First-principles data

We ran rev-vdW-DF2 on the band of the torsion of OH bonded to Si (mixed with the motion of the slab's own bonds; skeletal bend at Si bonded to four O; the lower in wavenumber of 2 such; one mode per cell) at the reacting site after the step O-H* + Hf(NEtMe)4 → O-Hf(NEtMe)3* + HNEtMe on a-SiO₂ with 4.1 surface OH sites per nm² (1.5 nm² supercell) (remark: such values missed their lab check in r2SCAN+rVV10; one small patch, and a learned potential made the glass; the product may have lower forms; less sure, as it couples to atoms that were held) and found that its harmonic frequency is 788 cm-1.
When the reaction Ru(EtCp)(dmpd)* → Ru(cyclo[C(CHCH3)CHCHCHCH])(dmpd)* + H* on Ru(0001) precovered with 7.5 O per nm² (1.59 nm² cell, dmpd: 2,4-dimethylpentadienyl) is calculated with optB88-vdW//rev-vdW-DF2 (remark: the same calculation in rev-vdW-DF2 missed its lab check on clean surfaces' barriers; the barrier may be too high, as the path starts above the reactants' lowest state), the activation energy from the adsorbed reactant is 0.99 eV and the ΔETS relative to the clean surface (gas-phase reference for both) is 0.35 eV.
When *CH₂NH → *CHNH + *H on the Ni/Si-terminated NiSi(111) facet is calculated with optB88-vdW//rev-vdW-DF2 (remark: the same calculation in rev-vdW-DF2 missed its lab check), the activation energy from the adsorbed reactant is 0.84 eV and the ETS relative to the gas-phase reactant is -1.55 eV.
When AlN (wurtzite), Lu content 16.7% of cation sites ((0001) layer biaxially strained by +1%, one Al₄₀Lu₈N₄₈ quasirandom cell, no configurational averaging) is calculated with r²SCAN+rVV10 (remark: the same calculation in HSE06 missed its lab check), the calculated energy gap (counting any defect levels) is 4.04 eV.
We ran DFT-HSE06 on a zirconium vacancy in zircon (ZrSiO₄) (charge -3, spin 1/2, about Cs symmetry, nucleus: Zr with 8 O at 1.97 to 2.38 Å, 2.37 Å from the atom with the most spin) (remark: this charge is never the stable one; the state is in doubt; the isotropic part lacks core polarization) and found that its b(⁹¹Zr) (axial hf coupling, A∥ = a + 2b) is 0.34 MHz.
When a cluster of 3 Au atoms on the bare monoclinic HfO₂(1̄11) surface (energetically preferred flat adsorption geometry) is calculated with r²SCAN+rVV10, the shortest Au-Au internuclear distance in the cluster is 2.51 Å, the minimum distance to surface O atoms is 2.12 Å, the cluster charge by Bader (QTAIM) partitioning is -0.20 e, the Σm_Hirshfeld over the cluster atoms (spin only) is 0.7 μB and the cluster–substrate binding energy excluding the relaxation of the detached cluster (positive = bound) is 3.20 eV.
When an O atom (neighbours In at 2.07 Å (which has 5 O), In at 2.07 Å (5 O), In at 2.08 Å (6 O)) in amorphous mixed oxide of indium, gallium and zinc in the atomic proportions 3:1:1 (defect-free quenched configuration #2, spectral broadening 1 eV, measured ZnO peak used as the energy calibration standard) is calculated with r²SCAN with half a core hole (remark: not checked against measurements; a learned potential made the glass), the O K-edge XANES peak height (absolute cross section, peak 1 of 2) is 1.11 Mb and the O K-edge XANES peak height (absolute cross section, 2nd of 2 peaks) is 0.80 Mb.
When the Σ43 (335)[1-10] symmetric tilt grain boundary in bcc Mo is calculated with PBEsol + Landauer transport (remark: the same calculation in r2SCAN missed its lab check), the specific resistance is 0.664 fΩ m², the mean electron reflection probability is 45.2 % and the conductance per area from the Landauer formula is 0.6805 ×10¹⁵ S/m².
When an Al atom (in CH3Al; bonded to C, and to 3 O of the surface) of reacted AlMe3 (split into CH3Al (on O) and 2 × CH3 (on Al)) on bare α-Al2O3(0001) (coverage 0.73 per nm²) is calculated with r²SCAN+rVV10 (remark: other products may be lower), the bonded Al–C distance is 1.92 Å, the shortest Al–O_surf bond distance is 1.81 Å, the longest adsorbate–surface Al–O bond is 1.85 Å and the height above the topmost non-hydrogen atom of the adsorbate-free surface is 1.0 Å.
When an O atom (bonded to 2 Ga and 1 Zn; 3.12 Å from the defect) at an O vacancy (charge +2; the missing O was bonded to 3 Ga and 1 Zn; nearest metals Ga at 1.9 Å, Zn at 2.4 Å, Ga at 2.4 Å, Ga at 2.5 Å and Ga at 3.2 Å) in a-Ga-Zn-O (cation ratio Ga:Zn = 5:1) is calculated with DFT-r2SCAN (remark: not checked against measurements; a learned potential made the glass; without the cell's charged background, about 0.2 eV higher per unit of positive charge; with the core hole its sign may differ), the initial-state chemical shift of the O 1s binding energy from its mean in the defect-free film is 0.34 eV and the initial-state oxygen 1s core-electron binding energy minus that of the same atom without the defect is 0.44 eV.
We ran HISS + transition-state theory with a kT/h prefactor on near-interface regular Ga–O bond, a-Al₂O₃ on a-InGaZnO₄ (2.3 Å into the amorphous InGaZnO4 from interface 1, total charge 0, reaction: among the atoms of Ga-O + HF, a step that breaks Ga-O and O-H and forms O-H) (remark: one path at one site in one model; a more direct path may be much lower; not checked against measurements) and found that its lg(kf/s⁻¹), ZPE-corrected, at 125 °C is 8.6, its lg(kf/s⁻¹), ZPE-corrected, at 400 °C is 10.6, its log10 of the ZPE-corrected reverse rate constant in s⁻¹ at 125 °C is 4.2 and its log10 of the ZPE-corrected reverse rate constant in s⁻¹ at 400 °C is 8.0.
We ran ωB97X-D3(BJ) on gaseous ReO2(NMe2)⁻ (doublet, anion of: (dimethylamido)dioxorhenium) and found that its net Hirshfeld charge on the Re atom is 0.25 e, its Hirshfeld atomic charge of each O is -0.46 e, its Hirshfeld charge on the NMe2 ligand is -0.33 e, its Hirshfeld spin population on the Re atom is 0.83, its integrated spin density on each O atom (Hirshfeld partitioning) is 0.04 and its NMe2 Hirshfeld spin population is 0.09.